First-principles data

## Li2IrZn intermetallic (space group F-43m, #216)
PBEsol results
remark: without LO-TO splitting
highest optical phonon frequency at Γ: 439 cm^-1

## CdSnO3 (cadmium tin oxide) (space group R32, #155), fixed ZnSnO3 cell
r2SCAN+rVV10 results
CBM effective mass: 0.23 m₀